(010) CoMo₂W₂ surface in Cm, monoclinic, slab thickness = 4.7 Å; r²SCAN; WF 3.79 eV
(112̄0) Sc₂GeTe surface in R3m, rhombohedral, slab thickness = 7.9 Å; GGA-PBEsol; WF 4.02 eV